DFT results

Sc2Sb, (101)-oriented slab, about 7 Å thick, with lutetium in place of the outermost scandium by WC → density of states within about 0.2 eV of the Fermi level 1.660 states/eV per atom
CaAu2GaAl, (100)-oriented slab, about 8 Å thick, with magnesium in place of the outermost aluminum by hybrid DFT (HSE06) → density of states within about 0.2 eV of the Fermi level 0.467 states/eV per atom
(110) Ca5Ag surface (P4/mmm), 8.0 Å slab by r2SCAN+SOC → density of states within about 0.2 eV of the Fermi level 1.050 states/eV per atom
(110) super-Cmcm indium antimonide surface, 4.3 Å slab by MS1 (remark: doubtful: the cells may differ in a second way, such as a distortion that only some of them made, so their differences needn't come from the stated change) → density of states within about 0.2 eV of the Fermi level 0.506 states/eV per atom
CaAg2Ga (Pnma), (100) surface, 3.9 Å film by MS-B86bl (remark: doubtful) → density of states within about 0.2 eV of the Fermi level 0.497 states/eV per atom
CaCuSn (P-62m), (10-10) surface, 12.7 Å film by DFT (r2SCAN) → density of states within about 0.2 eV of the Fermi level 0.505 states/eV per atom
(100) BaIr2GaSn surface (P4/nmm), 8.9 Å slab by r2SCAN+SOC → density of states within about 0.2 eV of the Fermi level 0.514 states/eV per atom
TaPt2Si3, (010) film, about 9 Å thick (on the ordered crystal's own axes), with Ti for the outermost Ta by mBEEF → density of states within about 0.2 eV of the Fermi level 0.433 states/eV per atom
(110) CaYAuSn surface (F-43m), 10.3 Å slab by r2SCAN+SOC (remark: doubtful) → density of states within about 0.2 eV of the Fermi level 0.269 states/eV per atom
TiCoAl2, (11-20) film, about 8 Å thick (on the ordered crystal's own axes), with Ga for the outermost Al by DFT (PBEsol) → density of states within about 0.2 eV of the Fermi level 1.027 states/eV per atom, spin polarisation near the Fermi level -15.86 %, largest spin moment on one atom 1.089 μB
YScAu2Ga2, (11-20)-oriented slab, about 9 Å thick, with silver in place of the outermost gold by DFT (r2SCAN) → density of states within about 0.2 eV of the Fermi level 0.485 states/eV per atom
(100) Ag7Cu surface (Cmmm), 11.7 Å slab by DFT (LDA) → density of states within about 0.2 eV of the Fermi level 0.268 states/eV per atom
CaNiIn2, (001)-oriented slab, about 8 Å thick, with tin in place of the outermost indium by DFT (PBEsol) → density of states within about 0.2 eV of the Fermi level 0.687 states/eV per atom
GaSb (gallium antimonide), (100)-oriented slab, about 14 Å thick, with arsenic in place of the outermost antimony by vdW-DF3-opt1 → density of states within about 0.2 eV of the Fermi level 0.366 states/eV per atom
HfZr2STe5 (Cm), free-standing 2D crystal, 2-layer by rev-vdW-DF2 → density of states within about 0.2 eV of the Fermi level 0.261 states/eV per atom
In3GaPSb3 (R3m) by DFT (r2SCAN) → density of states within about 0.2 eV of the Fermi level 0.030 states/eV per atom
(110) Au2Al surface (Fm-3m), 8.5 Å slab by r2SCAN+SOC → density of states within about 0.2 eV of the Fermi level 0.328 states/eV per atom
ZrIr2Si, (001)-oriented slab, thickness: approx. 10 Å, indexing: ordered cell, substitution: Ni for outermost Ir by MS-PBEl → density of states within about 0.2 eV of the Fermi level 0.546 states/eV per atom
(110) NbW4 surface (C2/m), 8.5 Å slab by SCAN+rVV10 → density of states within about 0.2 eV of the Fermi level 0.758 states/eV per atom
(101) Nb3B2 surface (P4/mbm), 5.8 Å slab by DFT (PBEsol) → density of states within about 0.2 eV of the Fermi level 0.680 states/eV per atom
(10-11) Ti2Au2C surface (R-3m), 10.5 Å slab by hybrid DFT (HSE06) → density of states within about 0.2 eV of the Fermi level 0.400 states/eV per atom
AuAgSn2 (P2_1/m) by hybrid DFT (HSE06) → density of states within about 0.2 eV of the Fermi level 0.355 states/eV per atom
Ta4Rh, (110)-oriented slab, around 10 Å thick, {310} surface in the parent cubic setting, substitutional V on the outermost Ta sites by DFT (r2SCAN) → density of states within about 0.2 eV of the Fermi level 0.949 states/eV per atom, spin polarisation near the Fermi level 9.48 %, largest spin moment on one atom 2.228 μB
(110) MgScPtAu surface (F-43m), 9.2 Å slab by MS0 → density of states within about 0.2 eV of the Fermi level 0.607 states/eV per atom